{"compound": "NaCrSe2(11-20) surface", "space_group": "R3m", "system": "7.4 Å slab", "method": "rMS-RPBEl", "largest spin moment on one atom [μB]": 3.171}
{"compound": "LaYAsSb", "space_group": "R3m", "system": "neutral La-on-Y antisite (La(Y)), 28-atom supercell, elemental reference states", "method": "DFT (PBEsol)", "formation energy [eV]": 0.10}
{"compound": "Ta2NbSe12I", "space_group": "P-42_1c", "method": "DFT (PBEsol)", "density [g/cm³]": 6.051, "mean distance to the nearest neighbour [Å]": 2.485, "lattice constant a [Å]": 9.386, "lattice constant c [Å]": 19.06, "mean distance from Nb to its 8 nearest neighbours [Å]": 2.653, "mean distance from Ta to its 8 nearest neighbours [Å]": 2.646}
{"compound": "Sc4GeS2", "space_group": "P2_1/m", "system": "neutral vacant Ge site (Va(Ge)), 28-atom simulation cell", "method": "HSE06 hybrid DFT", "density of states within about 0.4 eV of the Fermi level [states/eV per atom]": 0.481}